## a free-standing (010) film of 4 cation layers cut from polar orthorhombic (Pca21) HfO2, polar axis c, with 2 H2O taken up on each face per 26 Å² cell
one-shot HSE06 on r2SCAN+rVV10 orbitals and geometries results
remark: not checked against measurements
energy relative to the bulk monoclinic (P21/c) phase and free H2O at 0 K: 43.1 meV per cation
energy of the crystal that it was cut from relative to the bulk monoclinic (P21/c) phase: 71.9 meV per cation